Computed values

At the vdW-DF3-opt2 level, ordered Ga₀.₂Al₀.₈As in #119 shows a calculated band gap of 1.34 eV.
According to TPSS, PtPdK₂RbCsTe₄ in #1 has a calculated band gap of 0.81 eV.
At the HSE12s level, InAg₂Au₃ in #187 shows a calculated band gap of 0.00 eV.
According to WC, SnHfBr6 in C2/m has a calculated band gap of 2.20 eV.
At the r2SCAN+SOC level, the (101̄0) face of AuPd₂Ba in #166 (film thickness 8.0 Å) shows a calculated band gap of 0.00 eV.
According to HISS, the (100) surface of EuZn2Sn2 in P4/nmm (4.5 Å film) has a calculated band gap of 0.00 eV.
At the HSE06 level, Al₃Pd₂PtZr₃ in #189 shows a calculated band gap of 0.00 eV.
According to HSE06, the (100) face of RbFr₄Br₅ in #71 (film thickness 10.2 Å) has a calculated band gap of 4.58 eV.
At the HSE12 level, the (100) face of GaMgAs in #5 (film thickness 11.1 Å) shows a calculated band gap of 0.59 eV.
According to HSE06, ScAlGe in P4/nmm has a calculated band gap of 0.00 eV.
According to HSE06, the (100) face of MoV₁₀ in #12 (film thickness 15.9 Å) has a calculated band gap of 0.00 eV.
According to HISS, the (112̄0) face of Sc₃Sb₂S in #164 (film thickness 7.8 Å) has a calculated band gap of 0.00 eV.